Task: estimate the r2SCAN on r2SCAN+rVV10 geometries result for 2H-WSe<sub>2</sub> (P63/mmc) with a substitutional Cl_Se density of 3.2×10²⁰ cm⁻³ (1% of the Se sublattice) (bulk layered material, ordered neutral dopants, lattice constants fixed at pristine r2SCAN+rVV10 values, SOC neglected) (remark: not checked against measurements).
Answer: energy of the conduction valley at 0.25 along K→H above the CBM, undoped host 0.255 eV, change on doping in the energy of the conduction valley at 0.25 of the way from K to H relative to the band edge 0.011 eV, depth of the K valence valley below the VBM, undoped host 0.225 eV and change on doping of the energy by which the K valence valley sits below E<sub>V</sub> -0.004 eV